Computed values

Task: estimate the HSE06//r²SCAN+rVV10 result for α-quartz SiO2(10-10) with 7.6 vicinal silanols per nm², after adsorbing 4.6 HCl per nm² (1.31 nm² cell).
Answer: shift of the vacuum level from the unmodified surface, relative to the potential deep in the slab 0.30 eV

Task: estimate the r2SCAN result for an O atom (bonded to 2 Ga and 2 Zn at 1.85 to 2.09 Å) in amorphous ternary oxide containing gallium and zinc in a mole ratio of 1 to 1 (defect-free, quenched sample 4) (remark: such values missed their lab check; a learned potential made the glass).
Answer: nuclear quadrupole coupling constant C_Q of ¹⁷O -3.07 MHz and EFG asymmetry parameter η 0.63

Q: What does r2SCAN give for an added V atom in RuSi (space group Pm-3m) (having taken the site of one Si, which it pushed off)?
A: The atomic magnetic moment of vanadium is 1.66 μ_B, the defect relaxation volume is 26.2 Å^3, the shortest vanadium-silicon distance is 2.59 Å and the shortest vanadium-ruthenium distance is 2.61 Å.

Task: estimate the PBEsol ΔSCF on r²SCAN+rVV10 geometries result for a surface W atom (bonded to H, O and 10 W, and to S of the adsorbate; 1.1 Å below the adsorbate-free surface's top heavy atom) beside reacted EtSH (split into C2H5S (on W) and H (on W)) on W(110), with half a layer of O in threefold hollows (2×1) (coverage 0.88 per nm²) (remark: its lab check passed, but had no case like this; other products may be lower).
Answer: W 4f7/2 BE (vs. E_F, one-point calibration to experiment) 31.66 eV and W 4f7/2 core-level shift with respect to the substrate line 0.26 eV

Task: estimate the binary-encounter-Bethe (BEB) theory on Hartree-Fock orbitals with an ωB97M-V threshold result for gaseous BMe2Ph (name: dimethyl(phenyl)borane) (remark: not checked against measurements).
Answer: electron energy at the peak of the ionisation cross section 74 eV

Q: What does HSE06 give for H at an interstitial site in amorphous Sn-Zn oxide (Sn:Zn = 2:1 at. ratio) (mean over sites) (remark: a learned potential made the glass; probably too shallow; leaves out levels buried in the valence band, so may be too shallow)?
A: The occupied KS level of H measured from the conduction-band minimum, q = -1 is -1.77 eV.

Task: estimate the r2SCAN result for a Zn atom (neighbours O at 1.90, 1.91, 2.05 and 2.09 Å; nearest metal Zn at 2.88 Å; 2.42 Å from the defect) at interstitial H (charge +1; as a hydroxyl; nearest metals Zn at 2.3 Å, Zn at 2.4 Å, Zn at 2.8 Å, Zn at 2.9 Å and In at 2.9 Å) in amorphous indium gallium zinc oxide with an atomic ratio of In:Ga:Zn = 1:3:6 (remark: such values missed their lab check; a learned potential made the glass).
Answer: nuclear quadrupole coupling constant C_Q of ⁶⁷Zn -20.1 MHz and EFG asymmetry parameter η 0.68

Q: What does harmonic transition-state theory on RPBE//rev-vdW-DF2 give for the reaction Al(N(CH3)2)Br2* → Al(N(CH3)2)Br* + Br* on Al-terminated D023-ZrAl3(110)?
A: The 200 °C forward rate constant, log10(k/s⁻¹) is 12.1, the 300 °C forward rate constant, log10(k/s⁻¹) is 12.2, the 400 °C forward rate constant, log10(k/s⁻¹) is 12.2, the log10(k_rev/s⁻¹) at 300 °C, per site at unit coverages is 9.7 and the log10 of the reaction probability per incident gas molecule at 300 °C is 0.0.

Task: estimate the DD-r²SCAN result for the Al_{Si}–B_{Si} complex in 3C-silicon carbide (in its lowest form at each charge) (remark: the pair may not be bound; not checked against measurements).
Answer: lowest eigenvalue of the elastic dipole tensor in charge state -2, with the Fermi level at the VBM (positive for lattice expansion) -3.3 eV, middle of the three eigenvalues of the elastic dipole P, charge state q = -2, Fermi level pinned at the VBM, P > 0 for expansion -2.7 eV and largest principal value of the elastic dipole tensor in charge state -2 with the Fermi level at the VBM (positive for lattice expansion) -2.1 eV

Task: estimate the r²SCAN-D4//ωB97X-D3(BJ) result for the gas-phase ligand-exchange reaction Al(CH3)2Cl + SiH2I2 → Al(CH3)2I + SiH2ClI (remark: not checked against measurements).
Answer: enthalpic barrier at 298 K from infinitely separated reactants along the singlet reaction path 38.1 kJ mol⁻¹

Task: estimate the HSE06 result for the Sc_{Hf}–Ti_{Hf} complex in monoclinic hafnia (charge 0, spin 1/2, about C1 symmetry, nucleus: O with 3 Hf at 2.05 to 2.20 Å, 2.6 Å from the atom with the most spin) (remark: a lower, rearranged state exists).
Answer: ¹⁷O isotropic hyperfine coupling constant -17.4 MHz, electron–nuclear dipolar coupling constant T for ¹⁷O (A∥ = A_iso + 2T) -15.1 MHz, ¹⁷O quadrupolar coupling constant C_Q -1.95 MHz, EFG asymmetry parameter η 0.83, atomic spin population (Voronoi partitioning) 0.087 electrons and l = 0 projected spin population in the atom's PAW sphere 0.003 electrons

Q: What does PBEsol (partly with r²SCAN force constants) + T-matrix and Boltzmann transport give for the point defect Mo_{In} in wurtzite indium nitride (space group P63mc, no. 186) (charge +3, no free-carrier scattering, averaged over directions) (remark: the same calculation in r2SCAN missed its lab check on dopants that give free carriers; the defect's scattering is probably a little low; the change in the bonds probably reaches beyond the atoms calculated; from a small supercell, whose images affect the defect strongly; the host's gap nearly or wholly closes in this functional)?
A: The lattice heat conductivity for 1 × 10¹⁷ defects per cubic centimetre at 300 K is 112 W m⁻¹ K⁻¹, the lattice thermal conductivity κ_L (300 K, 1e18 defects/cm³) is 109 W m⁻¹ K⁻¹, the lattice thermal conductivity at 300 K for a defect concentration of 1 × 10¹⁹ cm⁻³ is 91.6 W m⁻¹ K⁻¹, the 300 K lattice thermal conductivity at a defect density of 1E20 cm-3 is 50.3 W m⁻¹ K⁻¹ and the phononic thermal conductivity at 300 K with 1 × 10²¹ defects per cubic centimetre is 19.3 W m⁻¹ K⁻¹.

Task: estimate the LAK ΔSCF on r²SCAN geometries result for an O atom (neighbours Ga at 1.85 Å (which has 4 O), Ga at 1.93 Å (5 O), Ga at 1.93 Å (5 O); 3.09 Å from the defect) at an O vacancy (charge 0; the missing O was bonded to 3 Ga; nearest metals Ga at 1.6 Å, Ga at 1.7 Å, Ga at 2.3 Å, Ga at 2.9 Å and Ga at 3.1 Å) in amorphous ternary oxide containing indium and gallium in a mole ratio of 1 to 2 (remark: not checked against measurements; a learned potential made the glass).
Answer: E_B(O 1s) − ⟨E_B(O 1s, defect-free film)⟩ 0.19 eV

Q: What does r2SCAN give for an O atom (bonded to 4 Zn; 3.80 Å from the defect) at interstitial H (charge +1; as a hydroxyl; nearest metals Zn at 2.4 Å, Zn at 2.4 Å, Zn at 2.5 Å, Zn at 2.6 Å and Zn at 2.8 Å) in amorphous Ga-Zn oxide (Ga:Zn = 1:5) (remark: such values missed their lab check; a learned potential made the glass; includes a lasting rearrangement of the glass)?
A: The nuclear quadrupole coupling constant C_Q of ¹⁷O is 2.04 MHz and the EFG asymmetry parameter η is 0.42.

Q: What does TASK give for La on Si's site near the interface of SiO2 on the polar faces of 4H-SiC (0.9 Å into the 4H-SiC from interface 2, the C face, (000-1), of 4H-SiC against SiO2, at a site bonded to 4 C) (remark: one site in one model; includes a wider rearrangement of the stack; not converged with the cell's size)?
A: The effective electron correlation energy, U_eff, of the defect in charge state -1 is 1.61 eV.

Q: What does r²SCAN+rVV10//rev-vdW-DF2 give for the elementary step SiHCl3* → SiCl3* + H* on the Si termination of Mo3Si(110) at 11.8 nm⁻² N precoverage (1.35 nm² cell) (remark: the same calculation in rev-vdW-DF2 missed its lab check on clean surfaces' barriers; the surface itself rearranges; the layer rearranges into a lower form than its reference; the layer has a lower arrangement that the search missed; counts from the reactant's rearranged layer; may include a further rebuilding of the surface)?
A: The reaction barrier measured from the adsorbed reactant is 0.57 eV.

Task: estimate the HSE06 result for H_i defect in amorphous In-Ga-Sn oxide, cation ratio In:Ga:Sn = 4:1:1 (mean over sites, Fermi level at the conduction band minimum, against ½H2) (remark: a learned potential made the glass; not checked against measurements).
Answer: formation energy of the defect in the +1 charge state -1.23 eV and formation energy in charge state -1 (hydride configurations only for charge -1) 1.54 eV

Q: What does r²SCAN+rVV10 give for one HCl molecule in amorphous GeSe2 (at one cell's lowest site, centred 1.82 Å from the nearest atom of the undisturbed glass, closest contact H to Se 2.30 Å, at rest) (remark: a learned potential made the glass; counted from a lower form of the glass)?
A: The net molecular charge (Bader) is -0.08 e, the guest molecule bond length is 1.316 Å, the maximum host-atom displacement is 2.10 Å and the energy cost of deforming the glass is 0.03 eV.

Task: estimate the r2SCAN result for Re_{i} diffusion in titanium monosilicide (space group Pnma, no. 62) (axes b < c < a).
Answer: Q_Bader(Re), lowest-energy state -1.19 e, magnetic moment of Re in the lowest-energy state 0 μ_B, defect relaxation volume in the ground state 24.5 Å^3, nearest rhenium-silicon separation in the lowest-energy state 2.31 Å and nearest rhenium-titanium separation in the lowest-energy state 2.48 Å

Q: What does r2SCAN give for the La_{Zr}–P_{Si} complex in zircon-type ZrSiO4 (in its lowest form at each charge) (remark: not checked against measurements)?
A: The lowest eigenvalue of the elastic dipole tensor in charge state 0 (positive for lattice expansion) is 18.4 eV, the second-largest principal component of the elastic dipole tensor for charge state 0 (positive if the defect expands the lattice) is 22.4 eV and the largest eigenvalue of the defect force-dipole tensor at charge 0 (positive when the defect expands the lattice) is 22.8 eV.

Task: estimate the ωB97M-V/C-PCM//B3LYP-D4 result for Si-O bond breaking by HF in the water-solvated Si(CH3)F2-OSiH3 cluster model of a low-permittivity organosilicate (3 further explicit waters, etchant at 1 mol/L, associative path) (remark: this method missed its lab check; the change with temperature is unreliable).
Answer: per-bond log10 TST rate (rate in s⁻¹) for 1 M etchant at T = 80 °C 2.2

Q: What does r2SCAN give for V_Si + H near the interface of an amorphous SiO2 film on amorphous InGaZnO4 (1.8 Å into the amorphous SiO2 from interface 1) (remark: one site in one model; this method missed its lab check)?
A: The O–H bond length in charge state +1 is 0.960 Å, the harmonic O-H stretching-mode wavenumber (q = +1) is 3839 cm-1, the anharmonic O-H stretch wavenumber, charge state +1 is 3668 cm-1, the harmonic ν̃(O–D) for defect charge +1 is 2795 cm-1 and the anharmonic O-D stretching frequency, charge state +1 is 2703 cm-1.

Q: What does PBEsol give for zinc atoms randomly occupying aluminum lattice sites in scandium trialuminide (space group Pm-3m, no. 221) (12.0 per 100 lattice sites, or 16% of the Al sites)?
A: The typical d_NN(Zn–Zn) is 2.86 Å, the typical shortest Zn–Sc distance for each Zn atom is 2.87 Å, the typical shortest Zn–Al distance for each Zn atom is 2.83 Å, the typical d_NN(Sc–Sc) is 4.03 Å, the typical shortest Sc–Al distance for each Sc atom is 2.86 Å and the typical d_NN(Al–Al) is 2.85 Å.

Task: estimate the r²SCAN + one-dimensional multiphonon theory with HSE06 coupling result for the point defect Va_{Zn} in sphalerite (zinc sulphide) (net spin 1 μB at charge +1 and 0 μB at charge 0) (remark: the spin is unsure; one charge would lose its carrier to a band; such values missed their lab check badly, and real capture can be far faster).
Answer: direct multiphonon hole capture cross-section at 300 K, charge state 0 9.8e-16 cm²